Simulation summary

3C-SiC [F-43m], interstitial Ni, neutral, 1e20 defects/cm³ by r2SCAN + T-matrix and Boltzmann transport (remark: this method missed its lab check) -> mean phonon relaxation rate due to defect scattering at 2 THz 0.53 ns⁻¹, mean phonon relaxation rate due to defect scattering at 3 THz 4.9 ns⁻¹, mean phonon relaxation rate due to defect scattering at 4 THz 59 ns⁻¹, mean phonon relaxation rate due to defect scattering at 6 THz 130 ns⁻¹, mean phonon relaxation rate due to defect scattering at 8 THz 57 ns⁻¹, mean phonon relaxation rate due to defect scattering at 12 THz 48 ns⁻¹